{"compound": "In4S2SeTe", "space_group": "Pm, no. 6", "method": "DFT-LDA", "mean electron mass [electron masses]": 0.24}
{"compound": "Gd2NiP2", "space_group": "P63/mmc", "method": "PBE+U", "volume [Å³ per atom]": 19.8}
{"compound": "Pb4SSeTe2", "space_group": "Pmm2", "system": "+1.6% biaxial strain in the (010) plane, other dimensions held", "method": "DFT (PBEsol)", "remark": "doubtful: the gap is so narrow that the bands may be inverted", "hole mass (harmonic mean over directions) [m_e]": 0.105}
{"compound": "BaF6Zn2", "space_group": "P-3m1, no. 164", "method": "RPBE", "remark": "doubtful: it includes the strain energy of another functional's geometry", "energy of formation [eV per atom]": -2.51}
{"compound": "Cr5FeSe3Te3", "space_group": "P3m1, no. 156", "method": "DFT (r2SCAN)", "remark": "doubtful: it includes the strain energy of another functional's geometry", "energy of formation [eV per atom]": -0.31}
{"compound": "β-molybdenum digermanide", "system": "(001) biaxial strain, ε = +0.5%", "method": "CHGNet 0.3.0 (machine-learned potential)", "energy relative to the unstrained cell [meV/atom]": 0.370, "mean in-plane stress, positive in tension [GPa]": 0.841}
{"compound": "HfN4Sn2", "space_group": "Pm, no. 6", "method": "DFT (PBEsol)", "mean electron mass [electron masses]": 0.22}
{"compound": "HfN5Zr4", "space_group": "Immm, no. 71", "method": "DFT (PBE)", "density of states within about 0.2 eV of the Fermi level [states/eV per atom]": 0.308}